{"compound": "Fe2O9Se3", "space_group": "P63/m, hexagonal", "method": "r²SCAN+U", "energy above hull (E_hull) [meV per atom]": 0.0, "ρ_calc [g/cm^3]": 4.06}